Computed values

B4PN3 (Cm) by MACE-MPA-0 (machine-learned potential) → bulk modulus B 242 GPa